DFT results

compound; symmetry; system; theory; result
Fe7Co4Ga; P-1; (001) surface; the study of adsorption in BEEF-vdW (on RPBE's structures); "BEEF-vdW ensemble spread of the H* binding energy 0.07 eV; BEEF-vdW ensemble spread of the Cl* binding energy 0.14 eV; spread of the difference between the H* and Cl* binding energies across the BEEF-vdW ensemble 0.15 eV"
Ba2Zn(PO4)2; C2/m; (001) surface; r2SCAN; ionization energy 5.90 eV